Calculated properties

r2SCAN+SOC predicts that Hf2Al2Si2C5 [R3m, rhombohedral] has an electronic density of states near the Fermi level (within about 0.4 eV) of 0.138 states/eV per atom.